First-principles data

Within N12-SX, a 2D sheet of BSe (two monolayers stacked with a 180° twist, selenium above selenium) is found to have a calculated Eg (direct) of 4.087 eV.
Within HSE06+D3, a 2D sheet of VSe2H (parallel-stacked bilayer, Se on top of Se) is found to have a calculated Eg (direct) of 2.563 eV and an interlayer binding energy of the bilayer of 0.265 J/m2.
A 2D sheet of TlCaSCl (bilayer, 0° twist, Tl atop Ca) was studied in HSE12s, where its calculated Eg (direct) equals 1.845 eV.
A sheet of ZrSeHI (two layers, parallel, Se over Zr) was studied in HSE06+D3, where its calculated Eg (direct) equals 1.002 eV and its interlayer binding energy of the bilayer equals 0.244 J/m2.
Within HSE06+D3, a 2D sheet of LaFI2 (two monolayers stacked with a 180° twist, iodine above fluorine) is found to have a calculated Eg (direct) of 3.804 eV and an interlayer binding energy of the bilayer of 0.140 J/m2.
A 2D sheet of GaInSSe2 (two monolayers stacked with a 180° twist, selenium above gallium) was studied in HSE06+D3(BJ) (remark: doubtful: the run may have ended in a false, metastable or unconverged electronic or spin state), where its calculated Eg (direct) equals 0.262 eV.
Within r2SCAN+rVV10, a 2D sheet of PbAt2 (two monolayers stacked with a 180° twist, astatine above astatine) is found to have a calculated Eg (direct) of 2.433 eV.